DFT results

At the LAK on r2SCAN geometries level, an In atom (bonded to 5 O; to 6 O without the defect; 3.59 Å from the defect) at an O vacancy (charge +2; the missing O was bonded to 3 In and 1 Zn; nearest metals Zn at 1.9 Å, In at 2.3 Å, In at 2.4 Å, In at 2.6 Å and In at 3.4 Å) in amorphous In-Ga-Zn oxide (In:Ga:Zn = 3:1:2) (remark: such values missed their lab check, which had only other elements; a learned potential made the glass; includes a lasting rearrangement of the glass) shows a ¹¹⁵In nuclear quadrupole coupling constant (C_Q) of -190 MHz.
At the HSE06 on r2SCAN geometries level, an In atom (bonded to 6 O; 3.94 Å from the defect) at an O vacancy (charge 0; the missing O was bonded to 3 In and 1 Zn; nearest metals In at 1.5 Å, Zn at 1.8 Å, In at 2.3 Å, In at 2.9 Å and Zn at 3.3 Å) in amorphous multicomponent oxide with In, Ga and Zn cations in a mole ratio of 5:1:6 (remark: such values missed their lab check, which had only other elements; a learned potential made the glass) shows a ¹¹⁵In nuclear quadrupole coupling constant (C_Q) of -94 MHz.